crystal & space group & case & functional & remark & result \\
\hline
Ge4SSe3 & P-1, triclinic & N interstitial, atomically ordered alloy & HSE06 & this charge state isn't settled & d_min(N–Ge), q = -1 1.78 Å; d_min(N–Ge), q = -3 1.84 Å \\
Ge4SeS3 & P-1 & N on S's site, an ordered alloy, on the 2i site with 3 Ge neighbours at a mean 2.44 Å & r2SCAN+rVV10 & - & d_min(N–Ge), q = 0 1.89 Å; off-center displacement of N (charge state 0) 0.44 Å; d_min(N–Ge), q = -1 1.93 Å; off-center displacement of N (charge state -1) 0.40 Å \\